{"compound": "GaN in the P63mc structure containing 9.2×10²⁰ tin impurities per cubic centimeter on 2.08% of the gallium lattice positions", "system": "neutral dopants in a periodic supercell, undoped r2SCAN lattice parameters, without SOC", "method": "TASK on r2SCAN geometries", "remark": "not checked against measurements", "doped-to-undoped band velocity ratio at the Fermi surface, corrected for supercell band folding": 0.92, "Bloch character of the unfolded band at the Fermi energy [%]": 74, "Sn-derived fraction of the band at the Fermi level EF [%]": 9.0, "pre-doping band weight on the replaced atom at EF [%]": 0.8}